orthorhombic ZnFeGaO4 (space group Imma), at 300 K / r2SCAN+U / lattice thermal conductivity within one 100 nm grain (a) 8.8 W/(m K) / lattice thermal conductivity within one 100 nm grain (b) 8.6 W/(m K) / lattice thermal conductivity within one 100 nm grain (c) 8.5 W/(m K)
FeSbO4 (space group Cmmm), at 300 K / r2SCAN+U / lattice thermal conductivity within one 100 nm grain (a) 14 W/(m K) / lattice thermal conductivity within one 100 nm grain (b) 11 W/(m K) / lattice thermal conductivity within one 100 nm grain (c) 25 W/(m K)
AgPS2 (space group R-3), at 300 K / r²SCAN / lattice thermal conductivity within one 100 nm grain (a) 0.69 W/(m K) / lattice thermal conductivity within one 100 nm grain (b) 0.69 W/(m K) / lattice thermal conductivity within one 100 nm grain (c) 0.40 W/(m K)
t-AlF3, at 600 K / r²SCAN / lattice thermal conductivity within one 100 nm grain (a) 3.3 W/(m K) / lattice thermal conductivity within one 100 nm grain (b) 3.3 W/(m K) / lattice thermal conductivity within one 100 nm grain (c) 3.0 W/(m K)
TlCuZrS3 (space group Cmcm), at 300 K / r²SCAN / lattice thermal conductivity within one 100 nm grain (a) 2.4 W/(m K) / lattice thermal conductivity within one 100 nm grain (b) 0.31 W/(m K) / lattice thermal conductivity within one 100 nm grain (c) 1.9 W/(m K)
SrCuScTe2Se (space group Cmcm), at 300 K / r2SCAN+rVV10 / lattice thermal conductivity within one 100 nm grain (a) 2.5 W/(m K) / lattice thermal conductivity within one 100 nm grain (b) 1.1 W/(m K) / lattice thermal conductivity within one 100 nm grain (c) 1.7 W/(m K)
12R-Ba4CeMn3O12, at 300 K / r2SCAN+U / lattice thermal conductivity within one 100 nm grain (a) 2.4 W/(m K) / lattice thermal conductivity within one 100 nm grain (b) 2.4 W/(m K) / lattice thermal conductivity within one 100 nm grain (c) 2.4 W/(m K)
orthorhombic BiCuS2 (space group Pnma), at 300 K / r2SCAN+rVV10 / lattice thermal conductivity within one 100 nm grain (a) 1.5 W/(m K) / lattice thermal conductivity within one 100 nm grain (b) 2.6 W/(m K) / lattice thermal conductivity within one 100 nm grain (c) 0.98 W/(m K)
monoclinic GdP5 (space group P21/m), at 600 K / r²SCAN / lattice thermal conductivity within one 100 nm grain (a) 1.8 W/(m K) / lattice thermal conductivity within one 100 nm grain (b) 2.9 W/(m K) / lattice thermal conductivity within one 100 nm grain (c) 2.3 W/(m K)
monoclinic CaAsP (space group C2), at 600 K / r²SCAN / lattice thermal conductivity within one 100 nm grain (a) 1.9 W/(m K) / lattice thermal conductivity within one 100 nm grain (b) 1.2 W/(m K) / lattice thermal conductivity within one 100 nm grain (c) 1.7 W/(m K)
tetragonal Ca3Ta2O8 (space group I41/a), at 300 K / r²SCAN / lattice thermal conductivity within one 100 nm grain (a) 1.7 W/(m K) / lattice thermal conductivity within one 100 nm grain (b) 1.7 W/(m K) / lattice thermal conductivity within one 100 nm grain (c) 1.8 W/(m K)
monoclinic CaCrO(PO4) (space group C2/c), at 600 K / r2SCAN+U / lattice thermal conductivity within one 100 nm grain (a) 1.9 W/(m K) / lattice thermal conductivity within one 100 nm grain (b) 2.2 W/(m K) / lattice thermal conductivity within one 100 nm grain (c) 2.1 W/(m K)
rhombohedral Bi2GeSe4 (space group R3m), at 300 K / r2SCAN+rVV10 / lattice thermal conductivity within one 100 nm grain (a) 1.8 W/(m K) / lattice thermal conductivity within one 100 nm grain (b) 1.8 W/(m K) / lattice thermal conductivity within one 100 nm grain (c) 0.30 W/(m K)
inverse spinel NiGa2O4 (space group P4122), at 300 K / r2SCAN+U / lattice thermal conductivity within one 100 nm grain (a) 12 W/(m K) / lattice thermal conductivity within one 100 nm grain (b) 12 W/(m K) / lattice thermal conductivity within one 100 nm grain (c) 12 W/(m K)
monoclinic Cu2MnSnTe3S (space group Cm), at 300 K / r2SCAN+rVV10 / lattice thermal conductivity within one 100 nm grain (a) 2.9 W/(m K) / lattice thermal conductivity within one 100 nm grain (b) 2.5 W/(m K) / lattice thermal conductivity within one 100 nm grain (c) 2.4 W/(m K)
triclinic IrP3O9 (space group P-1), at 300 K / r²SCAN / lattice thermal conductivity within one 100 nm grain (a) 3.8 W/(m K) / lattice thermal conductivity within one 100 nm grain (b) 3.7 W/(m K) / lattice thermal conductivity within one 100 nm grain (c) 3.8 W/(m K)
monoclinic Mg2MnIn3S8 (space group C2/m), at 600 K / r²SCAN / lattice thermal conductivity within one 100 nm grain (a) 1.3 W/(m K) / lattice thermal conductivity within one 100 nm grain (b) 1.7 W/(m K) / lattice thermal conductivity within one 100 nm grain (c) 1.5 W/(m K)
monoclinic La2MoO6 (space group P21/c), at 300 K / r²SCAN / lattice thermal conductivity within one 100 nm grain (a) 1.4 W/(m K) / lattice thermal conductivity within one 100 nm grain (b) 1.4 W/(m K) / lattice thermal conductivity within one 100 nm grain (c) 1.1 W/(m K)
monoclinic Ca2Hf3O8 (space group C2/m), at 600 K / r²SCAN / lattice thermal conductivity within one 100 nm grain (a) 2.0 W/(m K) / lattice thermal conductivity within one 100 nm grain (b) 2.8 W/(m K) / lattice thermal conductivity within one 100 nm grain (c) 3.2 W/(m K)
rhombohedral SrHgO2 (space group R-3m), at 300 K / r²SCAN / lattice thermal conductivity within one 100 nm grain (a) 5.3 W/(m K) / lattice thermal conductivity within one 100 nm grain (b) 5.3 W/(m K) / lattice thermal conductivity within one 100 nm grain (c) 8.7 W/(m K)
trigonal ZnGeF6 (space group P-31c), at 600 K / r²SCAN / lattice thermal conductivity within one 100 nm grain (a) 2.0 W/(m K) / lattice thermal conductivity within one 100 nm grain (b) 2.0 W/(m K) / lattice thermal conductivity within one 100 nm grain (c) 2.8 W/(m K)
La2(SeO3)3 (space group Pnma), at 300 K / r²SCAN / lattice thermal conductivity within one 100 nm grain (a) 0.98 W/(m K) / lattice thermal conductivity within one 100 nm grain (b) 0.81 W/(m K) / lattice thermal conductivity within one 100 nm grain (c) 1.1 W/(m K)
hexagonal Ba3GaN3 (space group P63/m), at 300 K / r²SCAN / lattice thermal conductivity within one 100 nm grain (a) 1.3 W/(m K) / lattice thermal conductivity within one 100 nm grain (b) 1.3 W/(m K) / lattice thermal conductivity within one 100 nm grain (c) 2.4 W/(m K)
monoclinic Ag2GaS3 (space group Cc), at 300 K / r²SCAN (remark: metallic, and in good metals electrons carry most of the heat; the lattice part leaves out scattering by electrons, so may be too high) / lattice thermal conductivity within one 100 nm grain (a) 0.78 W/(m K) / lattice thermal conductivity within one 100 nm grain (b) 0.77 W/(m K) / lattice thermal conductivity within one 100 nm grain (c) 0.99 W/(m K)